Simulation summary

Q: What does DFT-r2SCAN give for BiCu3Se4 [Pmn21]?
A: The elastic constant (C44) is 11.0 GPa, the elastic constant (C55) is 11.5 GPa and the elastic constant (C66) is 14.3 GPa.

Task: estimate the DFT-r2SCAN result for CaRu2SiC [Cmcm, No. 63].
Answer: elastic constant (C44) 39.4 GPa, elastic constant (C55) 80.9 GPa and elastic constant (C66) 72.0 GPa